Calculated properties

Ti2MnSe6 (C2/m) / rVV10 / formation enthalpy: -0.86 eV per atom
V₄N₂PAs (P6̄m2), O incorporated on the N sublattice, 1 out of 8 / DFT-HSE06 / density of states within about 0.4 eV of the Fermi energy: 0.498 states/eV per atom